Calculated properties

Compound & Case & Functional & Remark & Result \\
\hline
reaction Ni(dmap)2* + O* → Ni(CH3N(CH3)CH2C(CH3)O)(dmap)* + OH* on Ni(111) & dmap: 1-dimethylamino-2-propoxide & harmonic transition-state theory on rev-vdW-DF2 & this method missed its lab check on barriers & common logarithm of the rate constant of the back reaction in s⁻¹ per site, at 300 °C and unit coverages 1.6 \\
reaction H$_2$* + Cl* → HCl* + H* on Al/Co-terminated CoAl(110) precovered with 7.7 Cl per nm² & in-plane cell area 0.91 nm² & harmonic transition-state theory on optB88-vdW//rev-vdW-DF2 & the same calculation in rev-vdW-DF2 missed its lab check on clean surfaces' barriers; DFT didn't follow the whole path & common logarithm of the rate constant of the back reaction in s⁻¹ per site, at 300 °C and unit coverages 7.0 \\
reaction AlH(CH$_3$)$_2$* → AlH(CH$_3$)* + CH$_3$* on Al/Ni-terminated NiAl(110) precovered with 2.4 (Cp) per nm² & in-plane cell area 1.64 nm² & harmonic transition-state theory on rev-vdW-DF2 & this method missed its lab check on clean surfaces' barriers; the search may have missed a lower arrangement of the layer & common logarithm of the rate constant of the back reaction in s⁻¹ per site, at 300 °C and unit coverages 10.0 \\
the reaction Mo(CO)5* → Mo(CO)4* + CO* on Si-terminated Mo5Si3(110) & - & harmonic transition-state theory on optB88-vdW//rev-vdW-DF2 & the same calculation in rev-vdW-DF2 missed its lab check on barriers & common logarithm of the rate constant of the back reaction in s⁻¹ per site, at 300 °C and unit coverages 2.0 \\
decomposition of adsorbed HCN to adsorbed CH and adsorbed N on silicon-terminated tetragonal WSi$_2$(112) with 14.5 extra silicon atoms preadsorbed per square nanometer & in-plane cell area 1.24 nm² & harmonic transition-state theory on r²SCAN+rVV10//rev-vdW-DF2 & the same calculation in rev-vdW-DF2 missed its lab check on clean surfaces' barriers; the surface itself rearranges; the search may have missed a lower arrangement of the layer & common logarithm of the rate constant of the back reaction in s⁻¹ per site, at 300 °C and unit coverages -7.3; log₁₀ of the surface reaction probability per collision from the gas phase at 300 °C 0.0 \\
conversion of H$_2$O* and O* into 2 OH* on Ti$_5$Si$_3$(0001) terminated by both silicon and titanium & - & harmonic transition-state theory on optB88-vdW//rev-vdW-DF2 & the same calculation in rev-vdW-DF2 missed its lab check on barriers; the program warned about an electronic state; the barrier may be too low, as DFT didn't follow the whole path & common logarithm of the rate constant of the back reaction in s⁻¹ per site, at 300 °C and unit coverages 2.8 \\
cleavage of Si$_3$H$_8$* into SiH$_3$SiHSiH$_3$* + H* on a NiSi$_2$(111) slab terminated by Si and pre-covered by 1.7 PF$_3$ per nm² & in-plane cell area 1.15 nm² & harmonic transition-state theory on optB88-vdW//rev-vdW-DF2 & the same calculation in rev-vdW-DF2 missed its lab check on clean surfaces' barriers; an adsorbed state may be short-lived & common logarithm of the rate constant of the back reaction in s⁻¹ per site, at 300 °C and unit coverages -0.4 \\
breakdown of Al(CH$_3$)$_3$ already adsorbed on rhodium (100) into Al(CH$_3$)$_2$* and CH$_3$* & - & harmonic transition-state theory on RPBE//rev-vdW-DF2 & it probably has a faster way to split & common logarithm of the rate constant of the back reaction in s⁻¹ per site, at 300 °C and unit coverages 9.1; log₁₀ of the surface reaction probability per collision from the gas phase at 300 °C -0.2 \\